Calculated properties

| compound | space group | method | density of states N(E) averaged over approximately E_F ± 0.4 eV [states/eV per atom] |
|---|---|---|---|
| La6N2Se3S | C2, no. 5 | r2SCAN | 0.427 |